Compound  Symmetry  Case  Theory  Remark  Result  lab value
cinnabar CdTe(10-10) surface  -  5.2 Å thick  HSE06@PBE  -  electron affinity 4.37 eV  CdTe (zinc blende, F-43m): electron affinity 4.28 eV (300 K)
MgO₂Zn(11-20) surface  R3m  6.5 Å thick  PBEsol  -  ionization potential 5.55 eV  -
B2 CoGa  Pm-3m  -  PBE  -  formation energy -0.25 eV per atom  formation enthalpy -71 kJ/mol, or -0.37 eV/atom (B2)
PdNiAlBi  Pmn21  (110) surface, 10.5 Å film  MACE-MPA-0 (machine-learned potential)  -  surface energy 0.84 J/m²  -
N₂NbSiZr₂  Cm  -  PBEsol  -  formation energy -0.90 eV per atom  -
TaAsCl  R3m  sheet, 2 layers  rev-vdW-DF2  -  density of states within about 0.2 eV of the Fermi level 0.523 states/eV per atom  -
NNb(110) surface  I4₁md  9.3 Å thick  PBE  -  electron affinity 2.65 eV  -
Sb4Te5Se  Cm  (010) surface, 6.3 Å film  LDA  doubtful: it includes the strain energy of another functional's geometry  surface energy 0.58 J/m²  -
Bi3SbTe6  Cm  sheet, 1 layer  LDA  -  mean electron effective mass 0.09 electron masses  -
CNb₂P(11-20) surface  P6₃/mmc  6.5 Å thick  PBEsol  -  work function 4.14 eV  -
Al₄GaP₅(100) surface  I-4  13.1 Å thick  PBE  -  surface energy 1.47 J/m²  -
BiGe₂SbTe₅  R3m  substitutional Hf impurity at the Bi site, 1-in-4 replacement  SevenNet-0 (machine-learned potential)  doubtful: it includes the strain energy of another functional's geometry  substitution energy -1.01 eV  -